DFT results

At the optB88-vdW//r2SCAN+rVV10 level, the reaction O-H* + Hf(MeCp)2Me(OMe) → O-Hf(MeCp)2Me* + MeOH (Hf(MeCp)2Me(OMe) = methoxo(methyl)bis(methylcyclopentadienyl)hafnium) at a full inhibitor layer of trimethoxy(propyl)silane (bound by Si(nPr)(OMe)3 + H* → SiC5H13O2* + CH4O; 2.8 per nm²), less one molecule per cell, on a-SiO2 with an OH site density of 4.1 sites/nm² (A = 1.45 nm² per cell) (remark: not checked against measurements; one patch of a glass that a learned potential made; the slab has a lower form) shows an energy of the transition state with respect to the separated reactants of -0.31 eV, an Ea from the adsorbed state of 0.89 eV, an inhibitor-induced shift in transition-state energy (inhibited minus uninhibited surface, each at its best site) of 0.86 eV and an overall reaction energy, separated reactants to separated products of -0.30 eV.
According to rev-vdW-DF2 on r2SCAN+rVV10 geometries, the reaction Si-CH3 + NH3 → Si-NH2 + CH4 of one molecule with one Si-CH3 bond in amorphous porous organosilicate (SiCOH) with a 2:3 molar ratio of methyl groups to silicon (Si27C18O45H54 structural model) (a single 1.84 Å bond, picked for its low TS energy, between the attacked Si (bound to 3 O, 1 C) and the leaving C (bound to 3 H, 1 Si, angles to the bond 109°, 112°, 112°)) (remark: barely checked against measurements; the glass is a bond-switching model; probably about 0.2 eV too low, to judge by coupled cluster on molecules) has a transition-state energy relative to the gas-phase molecule and pristine glass of 1.91 eV and an activation energy relative to the molecule's lowest-energy state next to the bond of 2.16 eV.
According to rev-vdW-DF2//r2SCAN+rVV10, the reaction RuCpEt(CO)2 → RuC9H10O2* (in which the surface's Si-N bond parts; RuCpEt(CO)2 = dicarbonyl(cyclopentadienyl)(ethyl)ruthenium) at a full inhibitor layer of acetylacetone (enol) (bound by Hacac + NH2* → C5H7O2* + NH3; 3.4 per nm²), less one molecule per cell, on amorphous Si3N4 with 4.3 NH2 and 4.3 NH per nm² (1.16 nm² cell) (remark: not checked against measurements; its edge-sharing tetrahedra may be unusually reactive; one patch of a glass that a learned potential made; the slab has a lower form) has an energy of the transition state with respect to the separated reactants of 1.41 eV, an Ea from the adsorbed state of 2.19 eV, an inhibitor-induced shift in transition-state energy (inhibited minus uninhibited surface, each at its best site) of 1.02 eV and a ΔE, separated reactants → adsorbed products of 0.89 eV.
At the r2SCAN+rVV10 level, the reaction O-H* + Hf(NMe2)4 → O-Hf(NMe2)3* + HNMe2 (Hf(NMe2)4 = tetrakis(dimethylamido)hafnium) at a full inhibitor layer of aniline (bound by aniline + OH* → C6H6N* + H2O; 3.8 per nm²), less one molecule per cell, on OH-terminated disordered RuO2 layer on Ru(0001) at 3.8 OH/nm², modelling native ruthenium oxide (A = 1.57 nm² per cell) (remark: not checked against measurements; its electronic state is in doubt; one patch of a glass that a learned potential made; the top may be a constrained point on the way into the layer) shows an energy of the transition state with respect to the separated reactants of -0.34 eV and an inhibitor-induced shift in transition-state energy (inhibited minus uninhibited surface, each at its best site) of 2.99 eV.
At the r2SCAN+rVV10 level, the reaction [C4H10O3Si]H* + MoCl5 → [C4H10O3Si]MoCl4* + HCl at a full inhibitor layer of butyltrihydroxysilane (bound by Si(nBu)(OH)3 → SiC4H11O3* + ½ H2; 5.4 per nm²) on bare W(110) (1.48 nm² cell) (remark: not checked against measurements; from a constrained structure, not a true saddle) shows an energy of the transition state with respect to the separated reactants of 0.47 eV.
According to r2SCAN+rVV10, the reaction [C6H5N]H* + MoO2Cl2 → [C6H5N]MoO2Cl* + HCl at a full inhibitor layer of aniline (bound by aniline → C6H6N* + ½ H2; 2.0 per nm²) on pristine Co(0001) (A = 1.47 nm² per cell) (remark: not checked against measurements; from a constrained structure, not a true saddle) has an energy of the transition state with respect to the separated reactants of -0.89 eV and an Ea from the adsorbed state of 1.04 eV.
At the r2SCAN+rVV10 level, the reaction B-O + H2O → B-OH + H-O of one molecule with one B-O bond in borophosphosilicate glass with three B and two P to 14 Si (modelled as Si28B6P4O75) (lowest found in a search over such bonds) (remark: barely checked against measurements; the glass is a bond-switching model; probably about 0.2 eV too low, to judge by coupled cluster on molecules) shows a transition-state energy relative to the gas-phase molecule and pristine glass of 0.24 eV.
At the HSE06-D3(BJ)//r2SCAN+rVV10 level, the reaction O-H* + MoCl5 → O-MoCl4* + HCl at a full inhibitor layer of butylphosphonic acid (bound by BuPO3H2 + OH* → PC4H10O3* + H2O; 5.4 per nm²) on amorphous Al2O3 with 7.2 OH per nm² (1.11 nm² cell) (remark: not checked against measurements; from a constrained structure, not a true saddle; one patch of a glass that a learned potential made; the reference layer relaxed to a lower form; the slab has a lower form) shows an energy of the transition state with respect to the separated reactants of 8.97 eV, an Ea from the adsorbed state of 9.58 eV and an inhibitor-induced shift in transition-state energy (inhibited minus uninhibited surface, each at its best site) of 10.42 eV.